{"formula": "A-lanthanum oxide", "case": "zirconium-fluorine pair (Zr_La–F_O), charge +1, spin 1/2, on the O site with 6 La at a mean 2.73 Å, about C1 symmetry, nucleus: La with 7 O at 2.37 to 2.97 Å, 3.57 Å from the atom with the most spin", "xc": "PBEsol on HSE06 geometries", "remark": "hardly checked against measurements for such a metal; the isotropic part lacks core polarization", "¹³⁹La isotropic hyperfine coupling constant [MHz]": -1.65, "anisotropic ¹³⁹La hyperfine coupling constant b (A∥ = a + 2b) [MHz]": 4.98}
{"formula": "monoclinic ZrO2", "sg": "P21/c", "case": "La on Zr's site next to interstitial H, charge -1, spin 1/2, about C1 symmetry, nucleus: La with 7 O at 2.26 to 2.46 Å, part of the defect, 3.61 Å from the atom with the most spin", "xc": "PBEsol on HSE06 geometries", "remark": "hardly checked against measurements for such a metal; this charge is never the stable one; the isotropic part lacks core polarization", "¹³⁹La isotropic hyperfine coupling constant [MHz]": -2.35, "anisotropic ¹³⁹La hyperfine coupling constant b (A∥ = a + 2b) [MHz]": 0.56}
{"formula": "zircon (ZrSiO4)", "case": "lanthanum-fluorine pair (La_Zr–F_O), charge +1, spin 1/2, about C1 symmetry, nucleus: La with 7 O at 2.25 to 2.46 Å and 1 F at 2.41 Å, part of the defect, 4.87 Å from the atom with the most spin", "xc": "DD-PBE0 on HSE06 geometries", "remark": "the defect's images may have set the spin's place; the isotropic part lacks core polarization", "¹³⁹La isotropic hyperfine coupling constant [MHz]": 10.9, "anisotropic ¹³⁹La hyperfine coupling constant b (A∥ = a + 2b) [MHz]": 6.66}
{"formula": "ferroelectric orthorhombic hafnium oxide", "case": "lanthanum-carbon pair (La_Hf–C_O), charge 0, spin 1/2, on the O site with 4 Hf at a mean 2.18 Å, about C1 symmetry, nucleus: La with 7 O at 2.28 to 2.77 Å and 1 C at 2.58 Å, part of the defect, 2.58 Å from the atom with the most spin", "xc": "r2SCAN on HSE06 geometries", "remark": "the electron may be partly the host's own; the isotropic part lacks core polarization", "¹³⁹La isotropic hyperfine coupling constant [MHz]": -20.2, "anisotropic ¹³⁹La hyperfine coupling constant b (A∥ = a + 2b) [MHz]": 7.90}
{"formula": "HfZrO4", "sg": "Pc", "case": "La on Hf's site next to Ti on Hf's site, polar orthorhombic phase, Hf and Zr in alternate (001) planes, charge 0, spin 1/2, about C1 symmetry, nucleus: La with 8 O at 2.21 to 3.00 Å, part of the defect, 4.7 Å from the atom with the most spin", "xc": "PBEsol on HSE06 geometries", "remark": "hardly checked against measurements for such a metal; a lower, rearranged state exists; the isotropic part lacks core polarization", "¹³⁹La isotropic hyperfine coupling constant [MHz]": 18.3, "anisotropic ¹³⁹La hyperfine coupling constant b (A∥ = a + 2b) [MHz]": 13.6}
{"formula": "HfSiO4 (hafnium silicate)", "sg": "I41/amd", "case": "lanthanum-aluminum pair (La_Hf–Al_Si), charge -1, spin 1/2, about C1 symmetry, nucleus: La with 8 O at 2.30 to 2.48 Å, part of the defect, 4.8 Å from the atom with the most spin", "xc": "r2SCAN on HSE06 geometries", "remark": "the isotropic part lacks core polarization", "¹³⁹La isotropic hyperfine coupling constant [MHz]": 40.6, "anisotropic ¹³⁹La hyperfine coupling constant b (A∥ = a + 2b) [MHz]": 17.7}